| Formula | Case | Functional | Remark | Result |
|---|---|---|---|---|
| bare W(110) | reaction HfCl4 → HfCl3* + Cl* at a full inhibitor layer of butyl(dimethylamino)dimethylsilane (bound by SiMe2(nBu)(NMe2) → SiC8H20N* + ½ H2; 2.0 per nm²), less one molecule per cell,, 1.48 nm² cell | r²SCAN+rVV10 | - | reacting Hf···Cl separation at the transition state 3.20 Å; reacting Cl···W separation at the transition state 3.02 Å |
| bare Cu(111) | reaction HfCl4 → HfCl3* + Cl* at a full inhibitor layer of pyridine (bound by pyridine → C5H4N* + ½ H2; 4.7 per nm²), 1.48 nm² cell | r²SCAN+rVV10 | the inhibitors move aside, over an unknown barrier | reacting Hf···Cl separation at the transition state 3.40 Å; reacting Cl···Cu separation at the transition state 2.62 Å |